## vacant Si site near the interface of SiO2 on 4H-SiC(11-20), 6.8 Å inside the 4H-SiC as measured from interface 1, site with 4 bonds to C
HSE06 results
remark: one site in one model; the defect moves or rebonds away from this site; this method missed its lab check; includes rebonding
vertical transition level for charge 0 to -1 above the VBM of 4H-SiC: 3.08 eV
reorganization energy in the final charge state, q = 0 → -1: 0.94 eV
vertical transition level for charge -1 to 0 above the VBM of 4H-SiC: 1.08 eV
reorganization energy in the final charge state, q = -1 → 0: 1.07 eV
ΔQ between the relaxed geometries of charge states 0 and -1: 9.4 amu^½ Å